Relaxed structures from a DFT study of these cases, among others:
- the reaction 1/2 H2(g) → H(surface) on initially bare rutile SnO2(110), after adsorbing 1.6 H per nm²
- the reaction H(g) → H(surface) on initially bare rutile SnO2(110), after adsorbing 1.6 H per nm²
- the reaction 1/2 H2(g) → H(surface) on initially bare rutile SnO2(110), after adsorbing 3.1 H per nm²
- the reaction H(g) → H(surface) on initially bare rutile SnO2(110), after adsorbing 3.1 H per nm²
- the removal of one surface atom as H2O(g) on initially bare rutile SnO2(110), after adsorbing 3.1 H per nm²
- the reaction 1/2 H2(g) → H(surface) on initially bare rutile SnO2(110), after adsorbing 4.7 H per nm²
- the reaction H(g) → H(surface) on initially bare rutile SnO2(110), after adsorbing 4.7 H per nm²
- the removal of one surface atom as H2O(g) on initially bare rutile SnO2(110), after adsorbing 4.7 H per nm²

They can include metastable forms and reference structures, such as a clean host or a free molecule. Learned potentials proposed many of the starting structures, and made any amorphous part.

The surface at one coverage (H2O96Sn48, net moment 1 μB), relaxed in r2SCAN+rVV10 with the first 72 atoms held:
146
Lattice="11.7086 0 0 4.0184 10.9974 0 0 0 32" pbc="T T F"
O 7.163 0.916 2
O 9.784 2.749 2
O 12.405 4.582 2
O 3.318 6.415 2
O 5.939 8.248 2
O 8.56 10.081 2
Sn 5.852 0 3.164
Sn 8.473 1.833 3.164
Sn 11.095 3.666 3.164
Sn 13.716 5.498 3.164
Sn 4.628 7.331 3.164
Sn 7.25 9.164 3.164
O 9.682 0.104 3.285
O 4.644 1.728 3.286
O 12.303 1.937 3.285
O 7.265 3.561 3.286
O 3.216 3.77 3.285
O 9.886 5.394 3.286
O 5.837 5.603 3.285
O 12.507 7.226 3.286
O 8.458 7.436 3.285
O 3.42 9.059 3.286
O 11.079 9.269 3.285
O 6.041 10.892 3.286
Sn 11.706 0 3.57
Sn 2.619 1.833 3.57
Sn 5.24 3.666 3.57
Sn 7.861 5.498 3.57
Sn 10.482 7.331 3.57
Sn 13.104 9.164 3.57
O 7.163 0.916 4.616
O 9.784 2.749 4.616
O 12.405 4.582 4.616
O 3.318 6.415 4.616
O 5.939 8.248 4.616
O 8.56 10.08 4.616
O 11.706 0 5.556
O 2.619 1.833 5.556
O 5.24 3.666 5.556
O 7.861 5.499 5.556
O 10.482 7.332 5.556
O 13.103 9.165 5.556
Sn 7.163 0.916 6.634
Sn 9.784 2.749 6.634
Sn 12.405 4.582 6.634
Sn 3.317 6.415 6.634
Sn 5.939 8.248 6.634
Sn 8.56 10.081 6.634
O 9.226 0.756 6.745
O 5.099 1.077 6.744
O 11.847 2.589 6.745
O 7.72 2.91 6.744
O 2.76 4.421 6.745
O 10.341 4.743 6.744
O 5.381 6.254 6.745
O 12.962 6.576 6.744
O 8.002 8.087 6.745
O 3.875 8.409 6.744
O 10.623 9.92 6.745
O 6.496 10.242 6.744
Sn 1.308 0.916 6.898
Sn 3.929 2.749 6.898
Sn 6.551 4.582 6.898
Sn 9.172 6.415 6.898
Sn 11.793 8.248 6.898
Sn 14.414 10.081 6.898
O 11.706 0 8.166
O 2.619 1.833 8.166
O 5.24 3.666 8.166
O 7.861 5.498 8.166
O 10.482 7.331 8.166
O 13.104 9.164 8.166
O 7.161 0.921 8.734
O 9.781 2.754 8.732
O 12.401 4.585 8.734
O 3.316 6.42 8.734
O 5.936 8.252 8.732
O 8.556 10.084 8.734
Sn 5.851 0.002 10.005
Sn 8.47 1.834 9.996
Sn 11.095 3.669 9.996
Sn 13.714 5.501 10.005
Sn 4.625 7.332 9.996
Sn 7.25 9.168 9.996
O 3.175 3.829 10.139
O 11.038 9.328 10.139
Sn 11.705 0.002 10.247
O 9.649 0.161 10.186
O 4.681 1.674 10.155
Sn 2.622 1.84 10.23
O 12.261 1.987 10.186
O 7.302 3.515 10.196
Sn 5.232 3.666 10.23
O 9.916 5.343 10.196
Sn 7.86 5.501 10.247
O 5.804 5.66 10.186
O 12.545 7.173 10.155
Sn 10.485 7.339 10.23
O 8.416 7.486 10.186
O 3.457 9.013 10.196
Sn 13.095 9.164 10.23
O 6.071 10.841 10.196
O 9.786 2.745 11.337
O 5.941 8.244 11.337
O 7.169 0.915 11.354
O 12.404 4.576 11.354
O 3.324 6.413 11.354
O 8.559 10.075 11.354
O 11.699 0.01 12.34
O 2.637 1.875 12.26
O 5.194 3.663 12.26
O 7.854 5.509 12.34
O 10.501 7.373 12.26
O 13.058 9.162 12.26
Sn 7.156 0.921 13.349
Sn 9.773 2.765 13.318
Sn 12.402 4.59 13.349
Sn 3.311 6.42 13.349
Sn 5.927 8.264 13.318
Sn 8.557 10.089 13.349
Sn 1.361 0.968 13.621
O 5.123 1.042 13.63
O 7.746 2.887 13.615
Sn 6.484 4.551 13.621
O 10.353 4.711 13.615
Sn 9.224 6.467 13.621
O 12.986 6.541 13.63
O 3.901 8.386 13.615
Sn 14.347 10.049 13.621
O 6.509 10.21 13.615
O 9.206 0.817 13.667
O 11.796 2.628 13.667
O 2.722 4.475 13.652
O 5.362 6.316 13.667
O 7.951 8.127 13.667
O 10.586 9.974 13.652
Sn 3.924 2.758 13.766
Sn 11.787 8.257 13.766
O 2.59 1.821 14.91
O 5.262 3.689 14.91
O 7.9 5.443 14.918
O 10.453 7.319 14.91
O 13.125 9.188 14.91
O 4.055 10.942 14.917
H 11.522 0.263 15.797
H 7.674 5.766 15.795

The surface at one coverage (H4O96Sn48), relaxed in r2SCAN+rVV10 with the first 72 atoms held:
148
Lattice="11.7086 0 0 4.0184 10.9974 0 0 0 32" pbc="T T F"
O 7.163 0.916 2
O 9.784 2.749 2
O 12.405 4.582 2
O 3.318 6.415 2
O 5.939 8.248 2
O 8.56 10.081 2
Sn 5.852 0 3.164
Sn 8.473 1.833 3.164
Sn 11.095 3.666 3.164
Sn 13.716 5.498 3.164
Sn 4.628 7.331 3.164
Sn 7.25 9.164 3.164
O 9.682 0.104 3.285
O 4.644 1.728 3.286
O 12.303 1.937 3.285
O 7.265 3.561 3.286
O 3.216 3.77 3.285
O 9.886 5.394 3.286
O 5.837 5.603 3.285
O 12.507 7.226 3.286
O 8.458 7.436 3.285
O 3.42 9.059 3.286
O 11.079 9.269 3.285
O 6.041 10.892 3.286
Sn 11.706 0 3.57
Sn 2.619 1.833 3.57
Sn 5.24 3.666 3.57
Sn 7.861 5.498 3.57
Sn 10.482 7.331 3.57
Sn 13.104 9.164 3.57
O 7.163 0.916 4.616
O 9.784 2.749 4.616
O 12.405 4.582 4.616
O 3.318 6.415 4.616
O 5.939 8.248 4.616
O 8.56 10.08 4.616
O 11.706 0 5.556
O 2.619 1.833 5.556
O 5.24 3.666 5.556
O 7.861 5.499 5.556
O 10.482 7.332 5.556
O 13.103 9.165 5.556
Sn 7.163 0.916 6.634
Sn 9.784 2.749 6.634
Sn 12.405 4.582 6.634
Sn 3.317 6.415 6.634
Sn 5.939 8.248 6.634
Sn 8.56 10.081 6.634
O 9.226 0.756 6.745
O 5.099 1.077 6.744
O 11.847 2.589 6.745
O 7.72 2.91 6.744
O 2.76 4.421 6.745
O 10.341 4.743 6.744
O 5.381 6.254 6.745
O 12.962 6.576 6.744
O 8.002 8.087 6.745
O 3.875 8.409 6.744
O 10.623 9.92 6.745
O 6.496 10.242 6.744
Sn 1.308 0.916 6.898
Sn 3.929 2.749 6.898
Sn 6.551 4.582 6.898
Sn 9.172 6.415 6.898
Sn 11.793 8.248 6.898
Sn 14.414 10.081 6.898
O 11.706 0 8.166
O 2.619 1.833 8.166
O 5.24 3.666 8.166
O 7.861 5.498 8.166
O 10.482 7.331 8.166
O 13.104 9.164 8.166
O 7.144 0.942 8.745
O 9.788 2.749 8.739
O 12.413 4.572 8.744
O 3.333 6.393 8.743
O 5.946 8.236 8.744
O 8.559 10.077 8.739
Sn 8.48 1.832 10.002
Sn 11.096 3.667 10.015
Sn 2.012 5.491 10.017
Sn 4.633 7.324 10.017
Sn 7.248 9.163 10.015
Sn 9.869 10.99 10.002
O 12.55 7.166 10.148
O 3.462 8.999 10.148
O 9.631 0.146 10.181
O 4.68 1.674 10.212
Sn 2.61 1.824 10.232
O 12.261 1.986 10.179
O 7.303 3.508 10.212
Sn 5.244 3.66 10.233
O 3.183 3.807 10.215
O 9.922 5.341 10.167
Sn 7.872 5.505 10.232
O 5.814 5.646 10.215
Sn 10.492 7.335 10.21
O 8.427 7.493 10.179
Sn 13.12 9.141 10.235
O 11.057 9.331 10.181
O 6.077 10.84 10.167
Sn 15.719 10.99 10.21
O 7.142 0.946 11.376
O 9.758 2.756 11.352
O 12.399 4.583 11.369
O 3.328 6.401 11.367
O 5.94 8.254 11.369
O 8.562 10.108 11.352
H 7.539 0.379 12.059
O 10.527 7.33 12.23
O 4.002 10.955 12.23
O 2.555 1.809 12.307
O 5.247 3.656 12.311
O 7.905 5.551 12.307
O 13.144 9.106 12.286
Sn 9.677 2.728 13.341
Sn 8.616 10.174 13.341
Sn 12.363 4.57 13.372
Sn 3.351 6.367 13.375
Sn 5.965 8.283 13.372
O 9.178 0.781 13.617
Sn 1.207 0.88 13.633
O 11.739 2.606 13.607
Sn 3.92 2.685 13.59
Sn 6.614 4.57 13.59
Sn 9.241 6.498 13.633
O 8.023 8.195 13.607
O 10.616 9.975 13.618
O 2.734 4.384 13.655
O 10.319 4.7 13.652
O 5.425 6.267 13.655
O 13.014 6.519 13.683
Sn 11.792 8.227 13.654
O 3.911 8.341 13.683
Sn 14.434 10.075 13.654
O 6.544 10.248 13.652
O 4.92 1.011 14
O 7.844 3.055 14
O 10.515 7.328 14.891
O 12.911 9.44 14.894
O 4.009 10.965 14.891
Sn 7.64 0.234 15.02
O 2.444 1.951 14.977
O 5.246 3.657 14.963
O 7.811 5.702 14.977
H 5.736 2.957 15.422
H 2.831 1.361 15.636
H 8.232 5.135 15.634

The surface at one coverage (H6O96Sn48), relaxed in r2SCAN+rVV10 with the first 72 atoms held:
150
Lattice="11.7086 0 0 4.0184 10.9974 0 0 0 32" pbc="T T F"
O 7.163 0.916 2
O 9.784 2.749 2
O 12.405 4.582 2
O 3.318 6.415 2
O 5.939 8.248 2
O 8.56 10.081 2
Sn 5.852 0 3.164
Sn 8.473 1.833 3.164
Sn 11.095 3.666 3.164
Sn 13.716 5.498 3.164
Sn 4.628 7.331 3.164
Sn 7.25 9.164 3.164
O 9.682 0.104 3.285
O 4.644 1.728 3.286
O 12.303 1.937 3.285
O 7.265 3.561 3.286
O 3.216 3.77 3.285
O 9.886 5.394 3.286
O 5.837 5.603 3.285
O 12.507 7.226 3.286
O 8.458 7.436 3.285
O 3.42 9.059 3.286
O 11.079 9.269 3.285
O 6.041 10.892 3.286
Sn 11.706 0 3.57
Sn 2.619 1.833 3.57
Sn 5.24 3.666 3.57
Sn 7.861 5.498 3.57
Sn 10.482 7.331 3.57
Sn 13.104 9.164 3.57
O 7.163 0.916 4.616
O 9.784 2.749 4.616
O 12.405 4.582 4.616
O 3.318 6.415 4.616
O 5.939 8.248 4.616
O 8.56 10.08 4.616
O 11.706 0 5.556
O 2.619 1.833 5.556
O 5.24 3.666 5.556
O 7.861 5.499 5.556
O 10.482 7.332 5.556
O 13.103 9.165 5.556
Sn 7.163 0.916 6.634
Sn 9.784 2.749 6.634
Sn 12.405 4.582 6.634
Sn 3.317 6.415 6.634
Sn 5.939 8.248 6.634
Sn 8.56 10.081 6.634
O 9.226 0.756 6.745
O 5.099 1.077 6.744
O 11.847 2.589 6.745
O 7.72 2.91 6.744
O 2.76 4.421 6.745
O 10.341 4.743 6.744
O 5.381 6.254 6.745
O 12.962 6.576 6.744
O 8.002 8.087 6.745
O 3.875 8.409 6.744
O 10.623 9.92 6.745
O 6.496 10.242 6.744
Sn 1.308 0.916 6.898
Sn 3.929 2.749 6.898
Sn 6.551 4.582 6.898
Sn 9.172 6.415 6.898
Sn 11.793 8.248 6.898
Sn 14.414 10.081 6.898
O 11.706 0 8.166
O 2.619 1.833 8.166
O 5.24 3.666 8.166
O 7.861 5.498 8.166
O 10.482 7.331 8.166
O 13.104 9.164 8.166
O 7.166 0.91 8.736
O 9.812 2.774 8.746
O 8.536 10.069 8.745
O 12.403 4.574 8.769
O 3.312 6.405 8.758
O 5.946 8.246 8.758
Sn 8.484 1.845 9.978
Sn 4.635 7.337 10.037
Sn 9.859 10.994 9.99
Sn 11.115 3.682 10.093
Sn 13.698 5.487 10.068
Sn 7.234 9.155 10.069
O 9.638 0.157 10.166
O 4.677 1.678 10.176
Sn 2.614 1.837 10.215
O 12.262 1.974 10.21
O 7.3 3.513 10.173
Sn 5.237 3.671 10.209
O 3.185 3.815 10.19
O 9.915 5.351 10.209
Sn 7.858 5.505 10.213
O 5.803 5.649 10.181
O 12.539 7.181 10.171
Sn 10.492 7.335 10.216
O 8.435 7.489 10.203
O 3.452 9.012 10.162
Sn 13.104 9.165 10.206
O 11.045 9.329 10.169
O 6.072 10.847 10.201
Sn 15.718 10.989 10.215
O 9.749 2.724 11.343
O 7.169 0.915 11.363
O 3.325 6.417 11.353
O 5.939 8.243 11.441
O 8.589 10.1 11.35
O 12.408 4.578 11.475
H 6.791 1.463 12.075
O 13.105 9.17 12.233
O 2.599 1.867 12.267
O 5.305 3.58 12.254
O 7.815 5.549 12.265
O 10.55 7.32 12.274
O 4.015 10.904 12.273
Sn 9.644 2.691 13.328
Sn 3.351 6.375 13.34
Sn 8.654 10.187 13.339
Sn 1.285 0.908 13.529
Sn 9.187 6.424 13.529
Sn 6.002 8.254 13.54
O 11.657 2.434 13.614
Sn 3.972 2.703 13.571
Sn 6.582 4.525 13.573
Sn 12.374 4.522 13.638
O 10.177 4.654 13.612
O 8.181 8.202 13.643
Sn 11.852 8.241 13.583
Sn 14.401 10.026 13.589
O 6.614 10.34 13.639
O 2.911 4.431 13.653
O 5.342 6.147 13.672
O 13.086 6.638 13.693
O 3.81 8.325 13.711
O 9.281 0.751 13.785
O 5.074 1.061 13.786
O 7.736 2.918 13.775
O 10.602 9.86 13.791
O 2.514 1.914 14.942
O 7.828 5.609 14.949
O 10.564 7.209 14.948
O 12.936 9.404 14.903
O 5.302 3.581 14.989
O 4.093 10.891 14.956
Sn 7.662 0.199 15.06
H 2.038 2.622 15.401
H 5.817 2.848 15.36
H 7.329 6.294 15.417
H 11.034 6.509 15.425
H 4.586 10.213 15.438

The surface at one coverage (H8O96Sn48), relaxed in r2SCAN+rVV10 with the first 72 atoms held:
152
Lattice="11.7086 0 0 4.0184 10.9974 0 0 0 32" pbc="T T F"
O 7.163 0.916 2
O 9.784 2.749 2
O 12.405 4.582 2
O 3.318 6.415 2
O 5.939 8.248 2
O 8.56 10.081 2
Sn 5.852 0 3.164
Sn 8.473 1.833 3.164
Sn 11.095 3.666 3.164
Sn 13.716 5.498 3.164
Sn 4.628 7.331 3.164
Sn 7.25 9.164 3.164
O 9.682 0.104 3.285
O 4.644 1.728 3.286
O 12.303 1.937 3.285
O 7.265 3.561 3.286
O 3.216 3.77 3.285
O 9.886 5.394 3.286
O 5.837 5.603 3.285
O 12.507 7.226 3.286
O 8.458 7.436 3.285
O 3.42 9.059 3.286
O 11.079 9.269 3.285
O 6.041 10.892 3.286
Sn 11.706 0 3.57
Sn 2.619 1.833 3.57
Sn 5.24 3.666 3.57
Sn 7.861 5.498 3.57
Sn 10.482 7.331 3.57
Sn 13.104 9.164 3.57
O 7.163 0.916 4.616
O 9.784 2.749 4.616
O 12.405 4.582 4.616
O 3.318 6.415 4.616
O 5.939 8.248 4.616
O 8.56 10.08 4.616
O 11.706 0 5.556
O 2.619 1.833 5.556
O 5.24 3.666 5.556
O 7.861 5.499 5.556
O 10.482 7.332 5.556
O 13.103 9.165 5.556
Sn 7.163 0.916 6.634
Sn 9.784 2.749 6.634
Sn 12.405 4.582 6.634
Sn 3.317 6.415 6.634
Sn 5.939 8.248 6.634
Sn 8.56 10.081 6.634
O 9.226 0.756 6.745
O 5.099 1.077 6.744
O 11.847 2.589 6.745
O 7.72 2.91 6.744
O 2.76 4.421 6.745
O 10.341 4.743 6.744
O 5.381 6.254 6.745
O 12.962 6.576 6.744
O 8.002 8.087 6.745
O 3.875 8.409 6.744
O 10.623 9.92 6.745
O 6.496 10.242 6.744
Sn 1.308 0.916 6.898
Sn 3.929 2.749 6.898
Sn 6.551 4.582 6.898
Sn 9.172 6.415 6.898
Sn 11.793 8.248 6.898
Sn 14.414 10.081 6.898
O 11.706 0 8.166
O 2.619 1.833 8.166
O 5.24 3.666 8.166
O 7.861 5.498 8.166
O 10.482 7.331 8.166
O 13.104 9.164 8.166
O 9.783 2.766 8.748
O 12.416 4.582 8.744
O 3.312 6.418 8.747
O 8.55 10.093 8.745
O 7.145 0.923 8.756
O 5.943 8.244 8.763
Sn 8.48 1.83 9.991
Sn 11.106 3.679 10.015
Sn 2.009 5.499 10.033
Sn 4.621 7.327 10.022
Sn 7.251 9.172 10.025
Sn 9.857 10.995 10.025
O 9.637 0.156 10.183
O 4.689 1.68 10.22
Sn 2.615 1.843 10.224
O 12.256 1.984 10.193
O 7.315 3.497 10.212
Sn 5.249 3.669 10.231
O 3.194 3.822 10.198
O 9.916 5.339 10.189
Sn 7.862 5.503 10.22
O 5.807 5.656 10.196
O 12.529 7.175 10.191
Sn 10.473 7.333 10.221
O 8.416 7.495 10.178
O 3.456 9.012 10.193
Sn 13.104 9.151 10.204
O 11.035 9.328 10.19
O 6.071 10.845 10.221
Sn 15.72 10.993 10.218
O 7.173 0.939 11.414
O 9.785 2.73 11.398
O 12.397 4.578 11.376
O 3.323 6.427 11.372
O 5.944 8.246 11.404
O 8.556 10.087 11.361
H 7.6 0.305 12.015
H 10.252 2.102 11.978
H 5.572 8.8 12.115
O 13.037 9.213 12.237
O 11.646 0.013 12.284
O 2.575 1.897 12.282
O 5.285 3.663 12.307
O 7.863 5.533 12.256
O 10.478 7.295 12.285
H 7.754 2.481 13.023
Sn 12.379 4.514 13.388
Sn 3.316 6.524 13.378
Sn 8.494 10.166 13.358
Sn 1.301 0.894 13.578
Sn 3.951 2.728 13.6
Sn 6.555 4.653 13.6
Sn 9.175 6.393 13.612
Sn 11.772 8.25 13.574
Sn 14.34 10.086 13.623
O 11.775 2.537 13.674
O 2.785 4.477 13.686
O 12.953 6.558 13.684
O 10.521 9.893 13.672
O 6.516 10.286 13.744
O 9.195 0.804 13.806
O 7.83 3.068 13.792
O 5.299 6.259 13.816
O 8.12 8.185 13.767
O 3.736 8.426 13.779
O 4.956 1.028 13.884
O 10.377 4.756 13.877
Sn 9.847 2.733 14.798
O 7.667 5.815 14.891
O 12.84 9.386 14.903
O 2.509 1.959 15.002
O 5.273 3.651 14.996
O 10.495 7.342 15.009
Sn 6.446 7.684 14.98
O 4.025 10.972 14.997
Sn 7.55 0.141 15.075
H 4.507 10.233 15.398
H 2.995 1.317 15.538
H 4.797 4.304 15.524
H 10.977 6.664 15.5

The surface at one coverage (H12O96Sn48), relaxed in r2SCAN+rVV10 with the first 72 atoms held:
156
Lattice="11.7086 0 0 4.0184 10.9974 0 0 0 32" pbc="T T F"
O 7.163 0.916 2
O 9.784 2.749 2
O 12.405 4.582 2
O 3.318 6.415 2
O 5.939 8.248 2
O 8.56 10.081 2
Sn 5.852 0 3.164
Sn 8.473 1.833 3.164
Sn 11.095 3.666 3.164
Sn 13.716 5.498 3.164
Sn 4.628 7.331 3.164
Sn 7.25 9.164 3.164
O 9.682 0.104 3.285
O 4.644 1.728 3.286
O 12.303 1.937 3.285
O 7.265 3.561 3.286
O 3.216 3.77 3.285
O 9.886 5.394 3.286
O 5.837 5.603 3.285
O 12.507 7.226 3.286
O 8.458 7.436 3.285
O 3.42 9.059 3.286
O 11.079 9.269 3.285
O 6.041 10.892 3.286
Sn 11.706 0 3.57
Sn 2.619 1.833 3.57
Sn 5.24 3.666 3.57
Sn 7.861 5.498 3.57
Sn 10.482 7.331 3.57
Sn 13.104 9.164 3.57
O 7.163 0.916 4.616
O 9.784 2.749 4.616
O 12.405 4.582 4.616
O 3.318 6.415 4.616
O 5.939 8.248 4.616
O 8.56 10.08 4.616
O 11.706 0 5.556
O 2.619 1.833 5.556
O 5.24 3.666 5.556
O 7.861 5.499 5.556
O 10.482 7.332 5.556
O 13.103 9.165 5.556
Sn 7.163 0.916 6.634
Sn 9.784 2.749 6.634
Sn 12.405 4.582 6.634
Sn 3.317 6.415 6.634
Sn 5.939 8.248 6.634
Sn 8.56 10.081 6.634
O 9.226 0.756 6.745
O 5.099 1.077 6.744
O 11.847 2.589 6.745
O 7.72 2.91 6.744
O 2.76 4.421 6.745
O 10.341 4.743 6.744
O 5.381 6.254 6.745
O 12.962 6.576 6.744
O 8.002 8.087 6.745
O 3.875 8.409 6.744
O 10.623 9.92 6.745
O 6.496 10.242 6.744
Sn 1.308 0.916 6.898
Sn 3.929 2.749 6.898
Sn 6.551 4.582 6.898
Sn 9.172 6.415 6.898
Sn 11.793 8.248 6.898
Sn 14.414 10.081 6.898
O 11.706 0 8.166
O 2.619 1.833 8.166
O 5.24 3.666 8.166
O 7.861 5.498 8.166
O 10.482 7.331 8.166
O 13.104 9.164 8.166
O 7.147 0.938 8.758
O 9.793 2.788 8.783
O 12.405 4.605 8.777
O 3.268 6.418 8.769
O 5.923 8.272 8.759
O 8.55 10.09 8.75
Sn 5.84 0.004 10.022
Sn 8.481 1.834 9.997
Sn 4.615 7.319 9.981
Sn 7.25 9.174 10.028
Sn 11.127 3.686 10.058
Sn 13.688 5.496 10.094
O 9.657 0.172 10.203
O 4.692 1.69 10.247
Sn 2.614 1.843 10.225
O 12.256 1.986 10.212
Sn 5.242 3.666 10.218
O 3.179 3.83 10.211
Sn 7.86 5.495 10.197
O 5.799 5.657 10.178
Sn 10.47 7.346 10.216
O 8.403 7.488 10.191
O 3.445 8.986 10.245
Sn 13.1 9.169 10.216
O 11.041 9.332 10.175
O 6.077 10.841 10.218
Sn 4.028 10.981 10.208
O 7.309 3.495 10.264
O 9.918 5.342 10.254
O 12.542 7.19 10.273
O 7.207 0.894 11.434
O 3.362 6.395 11.424
O 5.883 8.255 11.422
O 8.552 10.093 11.385
O 9.765 2.787 11.477
O 12.399 4.576 11.468
H 7.694 0.197 11.913
H 3.803 5.699 11.943
H 6.296 7.625 12.037
H 10.253 2.169 12.054
O 7.783 5.576 12.246
O 11.692 0.005 12.258
O 2.625 1.835 12.294
O 5.174 3.806 12.298
O 10.387 7.447 12.278
O 12.943 9.399 12.29
H 9.896 4.221 12.719
H 7.976 2.775 12.97
H 4.302 8.425 12.951
O 10.24 4.783 13.441
Sn 8.495 10.188 13.374
Sn 12.418 4.606 13.533
Sn 1.32 0.88 13.598
O 11.826 2.575 13.589
Sn 3.896 2.812 13.579
O 2.788 4.524 13.603
Sn 6.466 4.744 13.611
Sn 9.097 6.486 13.56
O 12.939 6.665 13.586
Sn 11.744 8.293 13.559
Sn 14.331 10.231 13.585
O 3.676 8.489 13.692
O 9.129 0.876 13.831
O 5.045 1.128 13.841
O 7.513 2.985 13.796
O 5.303 6.413 13.773
O 8.034 8.209 13.758
O 10.521 9.953 13.816
O 6.594 10.374 13.958
Sn 3.216 6.447 14.618
Sn 7.091 0.885 14.757
O 11.534 0.261 14.912
O 7.681 5.822 14.897
O 2.529 2.023 15.003
O 5.13 3.824 15.012
O 10.499 7.233 14.964
O 13.006 9.266 14.985
Sn 10.406 2.077 15.12
Sn 6.47 7.666 15.114
H 12.174 4.71 15.269
H 11.004 6.519 15.385
H 2.976 1.356 15.541
H 13.42 8.695 15.646
H 5.557 3.261 15.67

The surface at one coverage (H12O96Sn48), relaxed in r2SCAN+rVV10 with the first 72 atoms held:
156
Lattice="11.7086 0 0 4.0184 10.9974 0 0 0 32" pbc="T T F"
O 7.163 0.916 2
O 9.784 2.749 2
O 12.405 4.582 2
O 3.318 6.415 2
O 5.939 8.248 2
O 8.56 10.081 2
Sn 5.852 0 3.164
Sn 8.473 1.833 3.164
Sn 11.095 3.666 3.164
Sn 13.716 5.498 3.164
Sn 4.628 7.331 3.164
Sn 7.25 9.164 3.164
O 9.682 0.104 3.285
O 4.644 1.728 3.286
O 12.303 1.937 3.285
O 7.265 3.561 3.286
O 3.216 3.77 3.285
O 9.886 5.394 3.286
O 5.837 5.603 3.285
O 12.507 7.226 3.286
O 8.458 7.436 3.285
O 3.42 9.059 3.286
O 11.079 9.269 3.285
O 6.041 10.892 3.286
Sn 11.706 0 3.57
Sn 2.619 1.833 3.57
Sn 5.24 3.666 3.57
Sn 7.861 5.498 3.57
Sn 10.482 7.331 3.57
Sn 13.104 9.164 3.57
O 7.163 0.916 4.616
O 9.784 2.749 4.616
O 12.405 4.582 4.616
O 3.318 6.415 4.616
O 5.939 8.248 4.616
O 8.56 10.08 4.616
O 11.706 0 5.556
O 2.619 1.833 5.556
O 5.24 3.666 5.556
O 7.861 5.499 5.556
O 10.482 7.332 5.556
O 13.103 9.165 5.556
Sn 7.163 0.916 6.634
Sn 9.784 2.749 6.634
Sn 12.405 4.582 6.634
Sn 3.317 6.415 6.634
Sn 5.939 8.248 6.634
Sn 8.56 10.081 6.634
O 9.226 0.756 6.745
O 5.099 1.077 6.744
O 11.847 2.589 6.745
O 7.72 2.91 6.744
O 2.76 4.421 6.745
O 10.341 4.743 6.744
O 5.381 6.254 6.745
O 12.962 6.576 6.744
O 8.002 8.087 6.745
O 3.875 8.409 6.744
O 10.623 9.92 6.745
O 6.496 10.242 6.744
Sn 1.308 0.916 6.898
Sn 3.929 2.749 6.898
Sn 6.551 4.582 6.898
Sn 9.172 6.415 6.898
Sn 11.793 8.248 6.898
Sn 14.414 10.081 6.898
O 11.706 0 8.166
O 2.619 1.833 8.166
O 5.24 3.666 8.166
O 7.861 5.498 8.166
O 10.482 7.331 8.166
O 13.104 9.164 8.166
O 9.791 2.763 8.739
O 12.426 4.587 8.681
O 5.948 8.225 8.739
O 8.575 10.075 8.745
O 7.151 0.906 8.754
O 3.294 6.384 8.762
Sn 8.476 1.832 10.014
Sn 11.149 3.699 10.015
Sn 4.611 7.298 10.024
Sn 7.246 9.162 10.034
Sn 5.85 0.001 10.078
O 12.256 1.954 10.121
Sn 13.671 5.461 10.105
O 12.532 7.195 10.147
O 3.463 9.005 10.12
O 9.653 0.152 10.162
O 4.67 1.668 10.214
O 7.309 3.511 10.152
Sn 5.247 3.654 10.233
O 3.205 3.798 10.193
O 9.918 5.371 10.167
Sn 7.875 5.499 10.202
O 5.82 5.644 10.182
O 8.431 7.489 10.22
Sn 13.118 9.155 10.194
O 11.063 9.332 10.237
O 6.064 10.833 10.165
Sn 4.025 10.982 10.166
Sn 2.594 1.839 10.266
Sn 10.5 7.337 10.277
O 9.802 2.767 11.324
O 12.379 4.558 11.331
O 5.874 8.269 11.348
O 7.208 0.932 11.426
O 3.294 6.414 11.397
O 8.531 10.085 11.375
O 11.599 0.008 12.22
O 7.972 5.423 12.247
O 13.27 9.109 12.228
O 2.517 1.727 12.308
O 5.309 3.617 12.27
O 10.525 7.462 12.379
H 10.67 0.191 12.484
H 14.191 8.95 12.535
Sn 9.891 3.003 13.272
O 5.384 6.207 13.34
Sn 3.313 6.173 13.418
Sn 5.832 8.2 13.367
Sn 7.27 0.929 13.52
Sn 6.586 4.576 13.505
Sn 9.176 6.475 13.544
O 7.871 8.047 13.486
Sn 8.472 10.075 13.456
O 6.336 10.17 13.549
Sn 1.167 0.874 13.598
O 9.479 0.968 13.604
Sn 4.013 2.521 13.673
O 11.795 2.613 13.748
O 7.884 2.982 13.675
O 2.819 4.228 13.706
O 13.028 6.455 13.725
O 3.764 8.26 13.705
Sn 11.994 8.245 13.781
O 10.339 4.834 13.854
H 10.04 0.52 14.286
Sn 12.58 4.503 14.675
O 7.783 5.601 14.908
O 15.608 10.949 14.986
O 5.418 4.056 15.117
O 2.243 1.669 15.165
O 10.073 7.306 15.213
H 7.238 6.271 15.351
O 3.5 6.305 15.54
O 5.762 8.087 15.507
H 2.711 0.974 15.643
H 5.926 3.519 15.735
H 11.69 0.467 15.797
H 4.234 5.718 15.787
H 10.336 6.568 15.778
Sn 3.681 8.472 15.825
H 8.909 8.329 16.044
H 6.51 8.537 15.95
O 8.213 8.9 16.454
H 8.552 9.139 17.32
